Computed values

PBEsol on HSE06 geometries run on SiO2 on strained Si0.75Ge0.25(110) lattice-matched in plane to Si, Si dangling bond (backed by three Si, a centre of the Pb family) (charge -1; 0.6 Å into the Si0.75Ge0.25 from the interface; nearest its centre are Si at 0.0 Å, Si at 2.3 Å and Si at 2.4 Å) in a stack (remark: atoms' shifts narrowly missed their lab check; one small model of the interface) finished: initial-state shift in the 2p binding energy of one silicon atom caused by the defect centered 0.0 Å away = -1.03 eV, initial-state shift in the 2p binding energy of one silicon atom caused by the defect centered 2.3 Å away = -0.52 eV, average initial-state Si 2p BE shift due to the defect for 2 atoms 2.4 Å from its center = -0.47 eV, average initial-state O 1s BE shift due to the defect for 2 atoms 3.3 Å from its center = -0.45 eV, initial-state shift in the 2p binding energy of one silicon atom caused by the defect centered 3.7 Å away = -0.38 eV, average initial-state O 1s BE shift due to the defect for 2 atoms 3.8 Å from its center = -0.35 eV
PBEsol on HSE06 geometries run on SiO2 on 4H-SiC(1-100), interstitial C (charge +1; spin moment 1 μB; 1.1 Å into the amorphous SiO2 from the interface; nearest its centre are C at 0.0 Å, O at 1.1 Å and C at 1.3 Å) in a stack (remark: atoms' shifts narrowly missed their lab check; one small model of the interface; includes a wider rearrangement of the stack; atoms move off their sites) finished: average initial-state Si 2p BE shift due to the defect for 2 atoms 3.5 Å from its center = 0.59 eV, initial-state shift in the 1s binding energy of one carbon atom caused by the defect centered 3.6 Å away = 0.48 eV